DFT results

a stack of MoS2, WS2 and MoS2 (bottom to top) in AbA BaB AbA stacking (sites lettered from the bottom, anions in capitals, strained to a common lattice) was studied in r²SCAN+rVV10 (remark: not checked against measurements), where its electron transfer upward from layer 1 to layer 2 equals -1.00 ×10¹² cm⁻² and its electron transfer upward from layer 2 to layer 3 equals 1.00 ×10¹² cm⁻².
a stack of MoSe2, WSe2 and WSe2 (bottom to top) in AbA BcB CaC stacking (sites lettered from the bottom, anions in capitals, strained to a common lattice) was studied in r²SCAN+rVV10 (remark: not checked against measurements), where its electron transfer upward from layer 1 to layer 2 equals 0.30 ×10¹² cm⁻² and its electron transfer upward from layer 2 to layer 3 equals 1.47 ×10¹² cm⁻².